Simulation summary

With RPBE, we obtain for Sn_1 on Co(0001) an adatom–Co bond length (shortest) at the lowest-barrier diffusion transition state of 2.58 Å, a Δz from the clean surface's topmost atom, at the saddle point of the hop with the lowest activation energy of 2.19 Å, a Bader charge at the saddle point of the lowest-barrier hop of 0.33 e and an absolute Hirshfeld spin moment of the adatom at the saddle point of the easiest hop of 0.26 μ_B. With GGA-PBEsol, we obtain for a single Ru adatom on one layer of pseudomorphic Co on Cu(100) (remark: the added element's arrangement is assumed) an adatom–Co bond length (shortest) at the lowest-barrier diffusion transition state of 2.20 Å, a Δz from the clean surface's topmost atom, at the saddle point of the hop with the lowest activation energy of 1.50 Å, a Bader charge at the saddle point of the lowest-barrier hop of -0.08 e and an absolute Hirshfeld spin moment of the adatom at the saddle point of the easiest hop of 1.90 μ_B.